r2SCAN meta-GGA run on Li8CeO6 in R-3, rhombohedral, at 300 K finished: force from third-order IFCs as % of that from second-order IFCs at classical thermal displacements = 18, four-phonon scattering as a percentage of all scattering of heat-carrying phonons = 11, Wigner coherence term as a percentage of total κL = 26